First-principles data

- PdP2S6 (space group #5): r²SCAN and r²SCAN+rVV10 (remark: signs depend on the cell's orientation) Pockels tensor component r61 (electronic part) -4.48 pm/V, Pockels tensor component r12 (electronic part) -4.56 pm/V, Pockels tensor component r22 (electronic part) 3.91 pm/V, Pockels tensor component r32 (electronic part) -1.95 pm/V, Pockels tensor component r43 (electronic part) -0.89 pm/V, Pockels tensor component r52 (electronic part) -0.21 pm/V